Relaxed structures from a DFT study of Ag on Au's site at the 1/2⟨110⟩ 60° dislocation in Au (Fm-3m)

They can include metastable forms and reference structures, such as a clean host or a free molecule. Learned potentials proposed many of the starting structures, and made any amorphous part.

The defect in the dipole's cell (AgAu629), relaxed in PBEsol with the first 429 atoms held:
630
Lattice="43.9403 0 -0.7218 1.2405 28.2963 0.7132 0 0 8.6613" pbc="T T T"
Au 20.598 1.246 -0.286
Au 27.482 3.318 -0.309
Au 32.586 3.256 -0.284
Au 22.343 3.484 -0.265
Au 42.462 10.467 -0.264
Au 44.093 12.923 -0.321
Au 37.706 3.279 -0.156
Au 29.203 5.614 -0.243
Au 34.266 5.583 -0.192
Au 24.117 5.735 -0.234
Au 30.933 7.942 -0.177
Au 25.957 8.037 -0.189
Au 40.888 8.031 -0.162
Au 41.219 1.049 -0.068
Au 39.33 5.637 -0.109
Au 35.922 7.942 -0.146
Au 42.842 3.41 -0.025
Au 21.354 15.452 0.074
Au 19.93 20.302 0.224
Au 3.418 10.666 0.269
Au 1.867 8.208 0.388
Au 1.799 15.387 0.369
Au 20.11 27.293 0.397
Au 0.494 5.775 0.713
Au 44.384 24.811 0.692
Au 2.457 1.239 0.805
Au 4.097 3.591 0.917
Au 23.183 1.144 1.118
Au 7.662 1.351 1.085
Au 30.035 3.273 1.136
Au 18.012 1.334 1.193
Au 12.848 1.4 1.218
Au 35.143 3.259 1.212
Au 24.919 3.391 1.15
Au 19.751 3.582 1.217
Au 31.735 5.588 1.218
Au 26.666 5.664 1.198
Au 21.545 5.822 1.233
Au 5.761 5.899 1.224
Au 43.357 8.107 1.224
Au 40.011 10.398 1.245
Au 41.647 12.837 1.196
Au 43.294 15.285 1.17
Au 38.634 0.983 1.28
Au 9.334 3.659 1.262
Au 14.542 3.7 1.284
Au 36.798 5.597 1.295
Au 16.305 5.97 1.303
Au 33.429 7.931 1.283
Au 28.44 7.978 1.257
Au 38.409 7.977 1.301
Au 23.492 8.119 1.263
Au 18.646 8.322 1.307
Au 25.274 10.454 1.323
Au 43.805 1.14 1.448
Au 40.27 3.332 1.357
Au 41.872 5.698 1.374
Au 11.007 5.981 1.366
Au 9.122 8.33 1.445
Au 13.89 8.419 1.369
Au 20.42 10.669 1.357
Au 15.572 10.831 1.417
Au 22.11 13.006 1.426
Au 10.721 10.801 1.496
Au 12.356 13.234 1.533
Au 17.24 13.196 1.471
Au 18.917 15.545 1.533
Au 4.005 22.616 1.545
Au 2.067 27.171 1.468
Au 5.866 10.718 1.619
Au 7.485 13.149 1.627
Au 9.132 15.587 1.625
Au 14.023 15.634 1.564
Au 20.619 17.889 1.6
Au 10.79 18.008 1.618
Au 15.715 18.008 1.606
Au 7.477 20.34 1.625
Au 12.456 20.394 1.639
Au 9.081 22.722 1.625
Au 5.604 24.982 1.56
Au 7.237 27.334 1.633
Au 4.296 8.295 1.67
Au 4.246 15.476 1.737
Au 5.88 17.917 1.686
Au 2.531 20.204 1.712
Au 17.445 20.357 1.665
Au 14.144 22.739 1.703
Au 19.211 22.674 1.725
Au 10.732 25.063 1.705
Au 0.971 10.565 1.813
Au 2.598 13.026 1.765
Au 0.98 17.745 1.847
Au 20.953 24.951 1.775
Au 15.841 25.058 1.786
Au 22.688 27.201 1.808
Au 12.407 27.382 1.825
Au 17.54 27.356 1.858
Au 43.414 27.073 2.108
Au 1.488 3.501 2.22
Au 3.093 5.848 2.314
Au 5.052 1.319 2.366
Au 20.598 1.246 2.601
Au 10.262 1.38 2.627
Au 27.482 3.318 2.578
Au 32.586 3.256 2.603
Au 22.343 3.484 2.622
Au 6.723 3.623 2.591
Au 29.203 5.614 2.644
Au 42.462 10.467 2.623
Au 44.093 12.923 2.566
Au 44.024 20.101 2.555
Au 15.429 1.388 2.66
Au 37.706 3.279 2.731
Au 11.938 3.695 2.737
Au 17.148 3.66 2.698
Au 34.266 5.583 2.695
Au 24.117 5.735 2.653
Au 18.942 5.908 2.709
Au 30.933 7.942 2.711
Au 35.922 7.942 2.741
Au 25.957 8.037 2.698
Au 40.888 8.031 2.725
Au 21.054 8.219 2.725
Au 41.219 1.049 2.819
Au 39.33 5.637 2.779
Au 8.383 5.939 2.796
Au 13.651 5.997 2.784
Au 11.514 8.386 2.846
Au 16.263 8.397 2.781
Au 22.843 10.556 2.78
Au 17.998 10.77 2.828
Au 42.842 3.41 2.863
Au 13.146 10.839 2.897
Au 19.678 13.114 2.891
Au 14.798 13.238 2.943
Au 1.439 22.538 2.922
Au 3.031 24.902 2.941
Au 6.713 8.3 2.967
Au 8.297 10.752 2.992
Au 9.92 13.196 3.019
Au 21.354 15.452 2.961
Au 11.576 15.624 3.033
Au 16.472 15.608 2.99
Au 18.173 17.963 3.049
Au 6.548 22.679 3.028
Au 4.653 27.264 2.984
Au 5.044 13.1 3.134
Au 6.69 15.538 3.118
Au 8.333 17.971 3.086
Au 13.252 18.023 3.052
Au 4.998 20.283 3.091
Au 19.93 20.302 3.111
Au 9.963 20.378 3.069
Au 14.952 20.387 3.098
Au 11.613 22.74 3.112
Au 8.168 25.039 3.072
Au 3.418 10.666 3.156
Au 3.428 17.845 3.199
Au 16.676 22.719 3.165
Au 18.393 25.019 3.232
Au 13.289 25.069 3.204
Au 9.827 27.364 3.191
Au 1.867 8.208 3.275
Au 1.799 15.387 3.256
Au 20.11 27.293 3.284
Au 14.975 27.384 3.3
Au 0.494 5.775 3.6
Au 44.384 24.811 3.579
Au 2.457 1.239 3.692
Au 4.097 3.591 3.804
Au 23.183 1.144 4.005
Au 7.662 1.351 3.972
Au 30.035 3.273 4.023
Au 24.919 3.391 4.037
Au 18.012 1.334 4.08
Au 12.848 1.4 4.105
Au 35.143 3.259 4.099
Au 19.751 3.582 4.104
Au 9.334 3.659 4.149
Au 31.735 5.588 4.105
Au 26.666 5.664 4.085
Au 21.545 5.822 4.12
Au 5.761 5.899 4.111
Au 28.44 7.978 4.144
Au 43.357 8.107 4.111
Au 40.011 10.398 4.132
Au 41.647 12.837 4.083
Au 43.294 15.285 4.057
Au 38.634 0.983 4.167
Au 40.27 3.332 4.244
Au 14.542 3.7 4.171
Au 36.798 5.597 4.182
Au 16.305 5.97 4.191
Au 33.429 7.931 4.17
Au 38.409 7.977 4.188
Au 23.492 8.119 4.15
Au 18.646 8.322 4.194
Au 25.274 10.454 4.21
Au 20.42 10.669 4.245
Au 43.805 1.14 4.335
Au 41.872 5.698 4.261
Au 11.007 5.981 4.253
Au 9.122 8.33 4.332
Au 13.89 8.419 4.257
Au 15.572 10.831 4.304
Au 22.11 13.006 4.313
Au 10.721 10.801 4.383
Au 12.356 13.234 4.42
Au 17.24 13.196 4.358
Au 18.917 15.545 4.42
Au 4.005 22.616 4.433
Au 5.604 24.982 4.447
Au 2.067 27.171 4.355
Au 5.866 10.718 4.506
Au 7.485 13.149 4.514
Au 9.132 15.587 4.512
Au 14.023 15.634 4.451
Au 20.619 17.889 4.487
Au 10.79 18.008 4.505
Au 15.715 18.008 4.493
Au 7.477 20.34 4.512
Au 12.456 20.394 4.526
Au 9.081 22.722 4.512
Au 7.237 27.334 4.52
Au 4.296 8.295 4.557
Au 4.246 15.476 4.624
Au 5.88 17.917 4.573
Au 2.531 20.204 4.599
Au 17.445 20.357 4.552
Au 14.144 22.739 4.59
Au 19.211 22.674 4.612
Au 10.732 25.063 4.592
Au 0.971 10.565 4.7
Au 2.598 13.026 4.652
Au 0.98 17.745 4.734
Au 20.953 24.951 4.662
Au 15.841 25.058 4.673
Au 22.688 27.201 4.695
Au 12.407 27.382 4.712
Au 17.54 27.356 4.746
Au 43.414 27.073 4.996
Au 1.488 3.501 5.107
Au 3.093 5.848 5.201
Au 5.052 1.319 5.253
Au 44.024 20.101 5.442
Au 20.598 1.246 5.488
Au 10.262 1.38 5.514
Au 15.429 1.388 5.547
Au 27.482 3.318 5.465
Au 32.586 3.256 5.49
Au 22.343 3.484 5.51
Au 6.723 3.623 5.478
Au 29.203 5.614 5.531
Au 24.117 5.735 5.54
Au 42.462 10.467 5.51
Au 44.093 12.923 5.453
Au 37.706 3.279 5.618
Au 11.938 3.695 5.624
Au 17.148 3.66 5.586
Au 34.266 5.583 5.582
Au 18.942 5.908 5.596
Au 30.933 7.942 5.598
Au 35.922 7.942 5.628
Au 25.957 8.037 5.586
Au 40.888 8.031 5.612
Au 21.054 8.219 5.612
Au 41.219 1.049 5.706
Au 39.33 5.637 5.666
Au 8.383 5.94 5.683
Au 13.651 5.997 5.671
Au 11.514 8.386 5.733
Au 16.263 8.397 5.668
Au 22.843 10.556 5.667
Au 17.998 10.77 5.715
Au 42.842 3.41 5.75
Au 13.145 10.839 5.784
Au 19.678 13.114 5.778
Au 14.798 13.238 5.83
Au 21.354 15.452 5.848
Au 1.439 22.538 5.809
Au 3.031 24.902 5.828
Au 6.713 8.3 5.855
Au 8.297 10.752 5.879
Au 9.92 13.196 5.906
Au 11.576 15.624 5.92
Au 16.472 15.608 5.877
Au 13.252 18.023 5.939
Au 18.173 17.963 5.936
Au 6.548 22.679 5.916
Au 4.653 27.264 5.871
Au 3.418 10.666 6.043
Au 5.044 13.1 6.021
Au 6.69 15.538 6.005
Au 8.333 17.971 5.973
Au 4.998 20.283 5.978
Au 19.93 20.302 5.998
Au 9.963 20.378 5.956
Au 14.952 20.387 5.985
Au 11.613 22.74 5.999
Au 8.168 25.039 5.959
Au 1.799 15.387 6.143
Au 3.428 17.845 6.086
Au 16.676 22.719 6.052
Au 18.393 25.019 6.119
Au 13.289 25.069 6.091
Au 9.827 27.364 6.078
Au 1.867 8.208 6.162
Au 20.11 27.293 6.171
Au 14.975 27.384 6.187
Au 0.494 5.775 6.487
Au 44.384 24.811 6.466
Au 2.457 1.239 6.579
Au 4.097 3.591 6.692
Au 23.183 1.144 6.893
Au 7.662 1.351 6.859
Au 30.035 3.273 6.91
Au 24.919 3.391 6.925
Au 43.294 15.285 6.944
Au 18.012 1.334 6.968
Au 12.848 1.4 6.992
Au 35.143 3.259 6.987
Au 19.751 3.582 6.991
Au 9.334 3.659 7.037
Au 31.735 5.588 6.992
Au 26.666 5.664 6.973
Au 21.545 5.822 7.007
Au 5.761 5.899 6.998
Au 28.44 7.978 7.031
Au 23.492 8.119 7.038
Au 43.357 8.107 6.999
Au 40.011 10.398 7.019
Au 41.647 12.837 6.971
Au 38.634 0.983 7.053
Au 40.27 3.332 7.131
Au 14.542 3.7 7.058
Au 36.798 5.597 7.069
Au 41.872 5.698 7.149
Au 11.007 5.981 7.14
Au 16.305 5.97 7.078
Au 33.429 7.931 7.057
Au 38.409 7.977 7.075
Au 18.646 8.322 7.081
Au 13.89 8.419 7.144
Au 25.274 10.454 7.098
Au 20.42 10.669 7.131
Au 43.805 1.14 7.223
Au 9.122 8.33 7.219
Au 15.572 10.831 7.191
Au 22.11 13.006 7.2
Au 17.24 13.196 7.245
Au 2.067 27.171 7.242
Au 10.721 10.801 7.27
Au 12.356 13.234 7.307
Au 18.917 15.545 7.307
Au 14.023 15.634 7.338
Au 4.005 22.616 7.32
Au 5.604 24.982 7.334
Au 4.296 8.295 7.444
Au 5.866 10.718 7.393
Au 7.485 13.149 7.402
Au 9.132 15.587 7.399
Au 20.619 17.889 7.374
Au 10.79 18.008 7.392
Au 15.715 18.008 7.38
Au 7.477 20.34 7.399
Au 12.456 20.394 7.413
Au 17.445 20.357 7.439
Au 9.081 22.722 7.399
Au 7.237 27.334 7.407
Au 2.598 13.026 7.539
Au 4.246 15.476 7.511
Au 5.88 17.917 7.461
Au 2.531 20.204 7.486
Au 14.144 22.739 7.477
Au 19.211 22.674 7.499
Au 20.953 24.951 7.549
Au 10.732 25.063 7.479
Au 0.971 10.565 7.586
Au 0.98 17.745 7.621
Au 15.841 25.058 7.56
Au 22.688 27.201 7.582
Au 12.407 27.382 7.599
Au 17.54 27.356 7.633
Au 43.414 27.073 7.883
Au 1.488 3.502 7.994
Au 5.052 1.319 8.14
Au 3.093 5.848 8.088
Au 44.024 20.101 8.33
Au 10.262 1.38 8.401
Au 15.429 1.388 8.434
Au 6.723 3.623 8.365
Au 11.938 3.695 8.511
Au 17.148 3.66 8.472
Au 18.942 5.908 8.483
Au 21.054 8.219 8.499
Au 8.383 5.939 8.569
Au 13.651 5.997 8.558
Au 11.514 8.386 8.62
Au 16.263 8.397 8.555
Au 22.843 10.556 8.554
Au 17.998 10.77 8.602
Au 6.713 8.3 8.741
Au 13.146 10.839 8.671
Au 19.678 13.114 8.665
Au 14.798 13.238 8.717
Au 1.439 22.538 8.695
Au 3.031 24.902 8.715
Au 8.297 10.752 8.766
Au 9.92 13.196 8.793
Au 11.576 15.624 8.807
Au 16.472 15.608 8.764
Au 13.252 18.023 8.826
Au 18.173 17.963 8.823
Au 9.963 20.378 8.843
Au 6.548 22.679 8.802
Au 8.168 25.039 8.846
Au 4.653 27.264 8.757
Au 5.044 13.1 8.908
Au 6.69 15.538 8.892
Au 8.333 17.971 8.86
Au 4.998 20.283 8.865
Au 14.952 20.387 8.872
Au 11.613 22.74 8.886
Au 16.676 22.719 8.939
Au 3.428 17.845 8.973
Au 18.393 25.019 9.006
Au 13.289 25.069 8.977
Au 9.827 27.364 8.965
Au 14.975 27.384 9.074
Au 30.898 0.944 -0.378
Au 25.762 1.048 -0.359
Au 36.046 0.956 -0.277
Au 37.558 10.347 -0.157
Au 39.203 12.779 -0.185
Au 40.848 15.215 -0.199
Au 42.472 17.647 -0.218
Au 32.638 10.305 -0.127
Au 27.719 10.375 -0.126
Au 29.421 12.729 -0.065
Au 34.317 12.699 -0.104
Au 35.972 15.125 -0.088
Au 37.595 17.568 -0.059
Au 24.541 12.894 -0.036
Au 31.096 15.098 -0.015
Au 26.217 15.23 0.034
Au 32.75 17.495 0.033
Au 39.179 20.022 -0.029
Au 27.898 17.573 0.1
Au 23.052 17.79 0.145
Au 29.64 19.938 0.141
Au 34.378 19.933 0.082
Au 32.218 22.326 0.142
Au 37.482 22.378 0.122
Au 24.841 20.128 0.201
Au 26.93 22.431 0.218
Au 33.933 24.63 0.188
Au 28.723 24.673 0.227
Au 21.759 22.607 0.273
Au 39.146 24.694 0.318
Au 23.528 24.861 0.304
Au 30.441 26.944 0.265
Au 35.61 26.941 0.292
Au 25.273 27.097 0.326
Au 40.818 26.997 0.544
Au 42.774 22.468 0.581
Au 33.467 0.942 1.095
Au 28.332 0.98 1.065
Au 30.175 10.325 1.318
Au 35.1 10.313 1.308
Au 36.76 12.733 1.305
Au 38.407 15.169 1.305
Au 40.025 17.6 1.317
Au 41.596 20.023 1.275
Au 31.868 12.696 1.362
Au 26.978 12.796 1.392
Au 33.537 15.087 1.398
Au 35.173 17.519 1.437
Au 28.654 15.144 1.455
Au 23.786 15.341 1.499
Au 30.325 17.507 1.511
Au 36.775 19.988 1.49
Au 25.477 17.676 1.569
Au 32.009 19.908 1.551
Au 27.249 20.02 1.622
Au 34.859 22.34 1.56
Au 29.563 22.362 1.622
Au 31.326 24.633 1.643
Au 22.397 20.225 1.66
Au 40.108 22.419 1.68
Au 24.327 22.522 1.694
Au 36.535 24.659 1.656
Au 26.119 24.76 1.711
Au 33.023 26.926 1.705
Au 27.858 27.004 1.733
Au 38.207 26.967 1.827
Au 41.772 24.726 1.987
Au 30.898 0.944 2.509
Au 25.762 1.048 2.529
Au 36.044 0.956 2.61
Au 37.558 10.347 2.73
Au 39.203 12.779 2.701
Au 40.848 15.215 2.688
Au 42.472 17.647 2.669
Au 32.637 10.304 2.76
Au 27.719 10.375 2.762
Au 29.421 12.729 2.822
Au 34.317 12.695 2.783
Au 35.973 15.123 2.8
Au 37.596 17.567 2.828
Au 24.541 12.894 2.851
Au 31.096 15.096 2.872
Au 26.218 15.23 2.922
Au 32.75 17.487 2.92
Au 39.184 20.021 2.858
Au 27.901 17.571 2.987
Au 23.052 17.79 3.032
Au 29.638 19.941 3.032
Au 34.381 19.933 2.97
Au 32.21 22.33 3.029
Au 37.486 22.379 3.011
Au 24.835 20.126 3.088
Au 26.927 22.433 3.106
Au 33.93 24.628 3.073
Au 28.721 24.675 3.115
Au 21.758 22.606 3.16
Au 39.147 24.696 3.206
Au 23.528 24.86 3.191
Au 30.439 26.948 3.153
Au 35.609 26.94 3.179
Au 25.272 27.097 3.213
Au 40.819 26.998 3.431
Au 42.774 22.468 3.468
Au 33.466 0.941 3.981
Au 28.332 0.979 3.953
Au 30.175 10.325 4.204
Au 35.1 10.312 4.196
Au 36.76 12.732 4.192
Au 38.408 15.169 4.193
Au 40.025 17.6 4.205
Au 41.596 20.023 4.164
Au 31.868 12.695 4.25
Au 26.978 12.797 4.28
Au 28.655 15.144 4.343
Au 33.536 15.088 4.283
Au 35.173 17.519 4.323
Au 23.786 15.341 4.386
Au 30.325 17.507 4.402
Au 36.776 19.988 4.372
Au 34.86 22.341 4.445
Au 25.477 17.677 4.456
Au 32.008 19.908 4.454
Au 27.247 20.021 4.503
Au 22.397 20.224 4.55
Au 29.562 22.363 4.512
Au 31.325 24.633 4.527
Au 36.536 24.66 4.543
Au 40.107 22.419 4.567
Au 24.328 22.522 4.582
Au 26.12 24.76 4.598
Au 33.022 26.926 4.592
Au 27.858 27.004 4.621
Au 38.207 26.968 4.714
Au 41.772 24.725 4.875
Au 30.898 0.945 5.396
Au 25.762 1.048 5.416
Au 36.045 0.956 5.497
Au 32.638 10.304 5.647
Au 37.558 10.347 5.618
Au 27.719 10.375 5.649
Au 39.202 12.779 5.588
Au 40.848 15.215 5.575
Au 42.472 17.647 5.556
Au 29.421 12.729 5.709
Au 34.317 12.699 5.67
Au 24.541 12.894 5.738
Au 35.972 15.124 5.687
Au 37.594 17.567 5.716
Au 39.179 20.022 5.746
Au 31.095 15.098 5.761
Au 26.218 15.231 5.809
Au 32.75 17.496 5.81
Au 27.899 17.573 5.875
Au 23.052 17.791 5.919
Au 29.638 19.936 5.92
Au 34.379 19.936 5.859
Au 32.22 22.328 5.914
Au 37.481 22.379 5.9
Au 24.841 20.128 5.976
Au 26.931 22.432 5.994
Au 21.759 22.606 6.047
Au 33.933 24.631 5.96
Au 28.723 24.674 6.005
Au 30.442 26.944 6.04
Au 39.145 24.695 6.093
Au 23.528 24.86 6.078
Au 35.61 26.941 6.066
Au 25.272 27.097 6.1
Au 40.818 26.998 6.318
Au 42.773 22.467 6.355
Au 28.332 0.978 6.839
Au 33.467 0.942 6.869
Au 30.176 10.325 7.092
Au 35.1 10.314 7.083
Au 31.869 12.697 7.137
Au 36.761 12.732 7.079
Au 38.408 15.169 7.08
Au 40.025 17.6 7.091
Au 41.595 20.022 7.05
Au 26.977 12.795 7.166
Au 28.653 15.142 7.23
Au 33.535 15.093 7.171
Au 35.17 17.524 7.211
Au 23.786 15.342 7.273
Au 30.326 17.512 7.288
Au 25.476 17.678 7.343
Ag 32.006 19.907 7.33
Au 36.77 19.99 7.262
Au 34.84 22.336 7.333
Au 27.253 20.021 7.394
Au 22.399 20.225 7.436
Au 29.579 22.357 7.395
Au 31.333 24.629 7.416
Au 36.532 24.656 7.43
Au 40.108 22.418 7.454
Au 24.328 22.522 7.469
Au 26.12 24.76 7.485
Au 33.023 26.927 7.479
Au 27.859 27.004 7.508
Au 38.206 26.966 7.6
Au 41.772 24.725 7.761
